Calculated properties

compound	space group	case	functional	remark	result
beta-N4Si3	-	Bi_Si, charge +1, atom: Bi with 4 N at 2.02 to 2.04 Å, part of the defect	r2SCAN ΔSCF	such values missed their lab check, which had only other elements; the frozen core may make Bi's shifts too large	Bi 4f binding energy minus that of bismuth substituting for silicon in charge state -1 2.03 eV; initial-state contribution to the Bi 4f core-level shift relative to substitutional Bi on the Si site in charge state -1 2.21 eV; final-state screening term in ΔE_B(Bi 4f) relative to Bi_Si(q = -1) -0.18 eV
Si	-	(N_i + Bi_Si) complex, charge 0, atom: Bi with 4 Si at 2.62 to 2.83 Å, part of the defect	HSE06 ΔSCF on r2SCAN geometries	such values missed their lab check, which had only other elements; one k-point can split like atoms by about 0.3 eV; the frozen core may make Bi's shifts too large	Bi 4f binding energy minus that of bismuth substituting for silicon in charge state +1 -0.89 eV
α-Al2O3	R-3c	Bi on Al's site, charge -2, atom: Bi with 6 O at 2.15 to 2.77 Å, part of the defect	HSE06 ΔSCF on r2SCAN geometries	such values missed their lab check, which had only other elements; the frozen core may make Bi's shifts too large	Bi 4f binding energy minus that of bismuth substituting for aluminum in charge state +2 -5.66 eV